DFT results

According to revPBE, Ga6P3Sb2As (space group C2) (remark: doubtful: it includes the strain energy of another functional's geometry) has a formation energy referenced to the P-4m2 phases of Ga₂PSb and Ga₂PAs of 4.071 meV atom⁻¹.